Calculated properties

triclinic magnesium pyroborate, substitutional Pm on the Mg site, 2i position, fractional coordinates 0.23, 0.21, 0.35 | HSE (remark: further charges may be stable; 4f levels left out) | charge-state transition level (+/−) referenced to the VBM 5.45 eV | charge-state transition level (+/−) under the CBM 1.72 eV | charge-state transition level (−/3−) referenced to the VBM 6.43 eV | charge-state transition level (−/3−) under the CBM 0.75 eV
diamond cubic Si [Fd-3m], (110) surface, ending in Si over Si, from the bulk band edges | r²SCAN | VBM depth below vacuum 5.3 eV [experimental value: ionisation energy = 5.3 eV (single crystal, (110) face, clean reconstructed surface)]
hexagonal ZIS(0001) [P-3m1, no. 164], top layer S, then In | r²SCAN+rVV10 | cleavage energy per unit area 16.6 meV Å⁻² | mean of the two principal surface stresses (tension positive) 0.2 N/m
monoclinic Cu₂Se₃Ti [C2/m, no. 12], vacancy on the Cu sublattice, 4i position, fractional coordinates 0.29, 0, 0.56 | HSE | charge-state transition level (0/−) referenced to the VBM 0.03 eV | charge-state transition level (0/−) under the CBM 0.81 eV